Calculated properties

## B2 GaCo
r²SCAN results
remark: without LO-TO splitting
highest zone-center phonon: 245 cm-1

## beta-Sn [I41/amd], -1.6% biaxial strain in the (001) plane
PBEsol results
strain normal to the (001) plane: 0.922 %